First-principles data

the reaction Ta(N(CH3)2)(NH)* → Ta(N(CH3)2)* + NH* on N-terminated ε-TaN(10-11); rev-vdW-DF2 (remark: the saddle has no imaginary mode on a rigid slab); Ta–N distance in the transition state, breaking bond: 3.33 Å; net Bader charge of the adsorbate at the transition state: -0.17 e; ZPE(TS) − ZPE(reactant state): -0.01 eV
reaction Ta((CH3)3CN)(N(CH3)2)* → Ta((CH3)3CN)* + N(CH3)2* on Si-terminated TaSi2(10-12); rev-vdW-DF2 (remark: the barrier may be too low, as DFT didn't follow the whole path); Ta–N distance in the transition state, breaking bond: 4.07 Å; imaginary frequency of the transition state (magnitude, rigid slab): 57 1/cm; net Bader charge of the adsorbate at the transition state: -1.02 e; ZPE(TS) − ZPE(reactant state): -0.02 eV